Simulation summary

| formula | symmetry | case | theory | result | experiment |
|---|---|---|---|---|---|
| Sn₄S₂TeSe | Pm | - | LDA | calculated direct band gap 0.752 eV | - |
| Co₂Mo | Fd3̄m | - | rev-vdW-DF2 | density of states within about 0.2 eV of the Fermi energy 1.736 states/eV per atom; degree of spin polarisation around E_F -14.89 %; max. atomic spin moment m_s 0.473 μ_B | - |
| cubic gallium antimonide | - | - | PBEsol | a-axis lattice constant 6.108 Å; D_calc 5.581 g cm⁻³; mean nearest-neighbour distance 2.645 Å | a = 6.09 Å (single crystal, 300 K), density = 5.619 g/cm³ (single crystal, 293 K) |
| GaInAsSb | R3m | - | optB88-vdW | DOS at the Fermi level 0.115 states/eV per atom | - |
| NiCoRu | C2/m | +3% [010] uniaxial strain | PBEsol | volume 11.6 Å^3/atom | - |
| Ga6P3As2Sb | Cm | +2% biaxial strain in the (010) plane | GFN1-xTB (tight binding) | strain energy E_s 7.364 meV per atom; average in-plane stress (σ_xx + σ_yy)/2 (tensile > 0) 2.417 GPa | - |
| TaInAs₂Cl₂ | Pm | - | PBE+D3(BJ) | shortest As–X distance (X in the first shell) 2.468 Å; maximum distance from As to its first-shell neighbors 2.667 Å | - |
| gallium(II) sulfide (GaS) | - | freestanding sheet | PBEsol | electron affinity 3.76 eV | - |
| potassium chromium trifluoride (KCrF₃) | I4/mcm | - | PBE | magnetic moment 0.80 Bohr magnetons per atom | - |
| Zn₂SSe | P4̄m2 | +1.2% [001] uniaxial strain | PBEsol+U | strain energy E_s 0.346 meV per atom; uniaxial stress σ (positive in tension) 0.737 GPa | - |
| In₂BSb₃ | I4̄m2 | - | PET-OMat-S (machine-learned potential) | minimum optical phonon frequency ω_min at the Γ point (imaginary modes negative) 37.45 cm^-1 | - |
| Cd₂STe | P3m1 | - | PBE+D3 | modulus of rigidity (Hill average) 11.55 GPa; aggregate Young's modulus Y (VRH) 32.00 GPa; elastic stiffness c11 63.75 GPa; elastic stiffness c12 40.25 GPa; elastic stiffness c13 34.05 GPa; elastic stiffness c33 77.12 GPa | - |
| AlGaInP₃ | Imm2 | under biaxial strain of +1% in the (001) plane | PBEsol | calculated band gap 1.37 eV | - |
| LiCsH₄SO₅ | Cm | under biaxial strain of -3% in the (001) plane | r2SCAN+rVV10 | electron effective mass m* 1.10 m0 | - |
| GaAg₂Li | Fm3̄m | - | PBEsol | volume 15.2 Å^3/atom | - |
| PbZrO3 | Amm2 | -1% uniaxial strain along [010] | PBE | calculated direct band gap 2.915 eV | - |